Simulation summary

DFT (r2SCAN) predicts that Ti5Au2C3 in R-3m has a ratio of the second-greatest to the greatest of the three principal plasma energies of 1, a share of sunlight that a flat surface absorbs of 44 %, a transmittance of daylight through a film 10 nm thick of 27 %, a plasmonic quality −ε1/ε2 at 633 nm of 0.00, a reflectance at 633 nm of 47 % and a contrast of the reflectance between polarisations at 633 nm of 4 points.
Boltzmann equation in the hybrid HSE06, with Li's mass set to 85.5 gives LaLiF4 in I41/a, no. 88 (temperature: 300, mass of: Li, mass: 85.5) a mean lattice thermal conductivity at 300 K by the Boltzmann equation in HSE06, with one element's mass changed of 2.86 W/(m K), a lattice thermal conductivity in its best direction at 300 K by the Boltzmann equation in HSE06, with one element's mass changed of 3.22 W/(m K), a lattice thermal conductivity in its worst direction at 300 K by the Boltzmann equation in HSE06, with one element's mass changed of 2.68 W/(m K), a ratio of the best direction's lattice thermal conductivity to the worst's at 300 K by the Boltzmann equation in HSE06, with one element's mass changed of 1.20, a mean lattice thermal conductivity with one isotope of each element at 300 K by the Boltzmann equation in HSE06, with one element's mass changed of 2.89 W/(m K) and a mean width of the phonons, as a share of their frequency, at 300 K by the Boltzmann equation in HSE06, with one element's mass changed of 4.10 %.
hybrid DFT (HSE06) predicts that ordered BeSiAs0.5P1.5 in C2, no. 5 has a lattice thermal conductivity along a at 300 K by the Boltzmann equation in HSE06 of 91.45 W/(m K), a lattice thermal conductivity along b at 300 K by the Boltzmann equation in HSE06 of 88.00 W/(m K), a lattice thermal conductivity along c at 300 K by the Boltzmann equation in HSE06 of 93.41 W/(m K), a free path beyond which half of the heat is carried at 300 K by the Boltzmann equation in HSE06 of 628.9 nm, a mean lattice thermal conductivity with one isotope of each element at 300 K by the Boltzmann equation in HSE06 of 91.10 W/(m K) and a share of the heat-carrying phonons' scattering that is by four-phonon collisions at 300 K by the Boltzmann equation in HSE06 of 5.0 %.
r²SCAN+U with independent particles and r²SCAN+U's gap, at long wavelengths gives β-iron(II) molybdate a long-wave birefringence by independent particles of 0.021 and a long-wave refractive index by independent particles of 2.21.
DFT (r2SCAN) gives TaBi6O12 in R-3, no. 148 a mean ε2 of the transitions between bands from 800 to 2500 nm of 1.9, a mean absorption of a small sphere in water from 700 to 1350 nm of 4.1 μm² per μm³ and a mean absorption of a small sphere in water from 400 to 700 nm of 1.6 μm² per μm³.
perturbation theory (r²SCAN) gives TaRhO4 in I41md, no. 109 an electronic permittivity, as AMSET was given it of 7.6.
r²SCAN+rVV10 predicts that BeZnTe2 in P-4m2, no. 115 has a lattice thermal conductivity along a at 300 K by the Boltzmann equation in r2SCAN of 22.65 W/(m K), a lattice thermal conductivity along b at 300 K by the Boltzmann equation in r2SCAN of 22.65 W/(m K), a lattice thermal conductivity along c at 300 K by the Boltzmann equation in r2SCAN of 18.86 W/(m K), a free path beyond which half of the heat is carried at 300 K by the Boltzmann equation in r2SCAN of 119.4 nm, a mean lattice thermal conductivity with one isotope of each element at 300 K by the Boltzmann equation in r2SCAN of 23.41 W/(m K) and a share of the heat-carrying phonons' scattering that is by four-phonon collisions at 300 K by the Boltzmann equation in r2SCAN of 11.6 %.
DFT (r2SCAN) gives Cd3PdSr2 in Cm, no. 8 a calculated band gap of 0.00 eV.
DFT (r2SCAN) predicts that ferroelectric orthorhombic zirconium dioxide has a calculated band gap of 4.40 eV. Experimentally, ZrO2 (phase not stated) has a band gap of 5.8 eV (gate oxide).
AMSET (on HSE06's bands) predicts that ZnHg2S3 in Cmc21, no. 36 has a mobility of electrons in the photodiode of 313.2 cm²/(V s) and a mobility of holes in the photodiode of 16.2 cm²/(V s).
HSEsol gives Ga4CdBaO8 in Imm2, no. 44 a calculated least direct gap of 4.13 eV, a calculated band gap with spin-orbit coupling of 4.08 eV, a density of 5.84 g/cm³ and an energy above competing phases of 30 meV/atom.
DFT (r2SCAN) gives CdAsP(121) surface in I212121, no. 24 a surface energy of 0.59 J/m2.